Within r²SCAN+rVV10, Nb3TeBr3Cl4 [P3m1] is found to have a magnetization M of 0.00 μB per atom.
Within DFT (r2SCAN), LiInSn2 [P4/mmm] is found to have a compression modulus of 45 GPa.
Nb2Ge [P-62m] was studied in DFT (r2SCAN), where its mass per unit volume equals 8.36 g/cm³, its energy above the convex hull of competing phases equals 112 meV/atom, its energy of cohesion equals 5.98 eV/atom and its DOS at EF equals 0.98 per eV per atom.
Within DFT (r2SCAN), the (116) surface of Ge3Si [I-42d] (remark: may be polar) is found to have a γ_surf of 1.24 J/m2.
Within r²SCAN+DMFT at 600 K, V3O4 [I4132] (double counting: following, bands: r2scan, kelvin: 600) is found to have a sensitivity of the electrical resistivity to a factor-of-ten decrease in the assumed scattering rate of 5 %, a DMFT power factor in the paramagnetic state at 600 K of 2.2 μW/(cm K²) and a κel (DMFT, PM phase, T = 600 K) of 2.9 W/(m K).
PaOs2 [P63/mmc] was studied in DFT (r2SCAN), where its formation energy per atom equals -0.32 eV/atom.
Within r²SCAN+rVV10, SnBiSb2 [R-3m] is found to have a formation energy per atom of 0.02 eV/atom.
NdLuSc2O6 [Pmn21] was studied in DFT (r2SCAN), where its formation energy per atom equals -3.79 eV/atom.